r2SCAN+rVV10 gives Pb3CN2S2 (space group C2/m) a mean atomic volume of 22 Å³ per atom.
DFT (r2SCAN) gives ZnNi5Se (space group P4/mmm) an E_f of -0.1 eV per atom.
hybrid DFT (HSE06) gives Sn2Ba3O7 (space group I4/mmm) a calculated E_gap of 3.5 eV.
DFT-PBEsol predicts that iron monosilicide (space group Pm-3m) has a magnetic moment of 0.0 Bohr magnetons per atom. In the lab, FeSi (phase not stated) shows a saturation moment per atom of 0.1 μB (5 K, disordered alloy, per Fe atom, magnetisation measurements).
DFT (r2SCAN) gives LiZrS2 (space group R-3m) a theoretical density of 3.81 g/cm³, an energy relative to competing phases of 16 meV/atom and a density of states at the Fermi energy of 0.35 per eV per atom.
DFT (r2SCAN) predicts that Li2NbSbO6 (space group P-1) has a theoretical density of 4.65 g/cm³ and a cohesive energy of 5.21 eV per atom.
hybrid DFT (HSE06) predicts that TiLuNa3O5 (space group C2) has an electronic dielectric constant of 3.42, a min ω_opt(Γ) of 80 1/cm and a highest Γ-point phonon frequency including LO–TO splitting of 678 1/cm.
DFT (r2SCAN) predicts that Pd4CsP3 (space group P4/mmm) has a theoretical density of 6.60 g/cm³, a cohesive energy of 3.88 eV per atom and a density of states at the Fermi energy of 0.49 per eV per atom.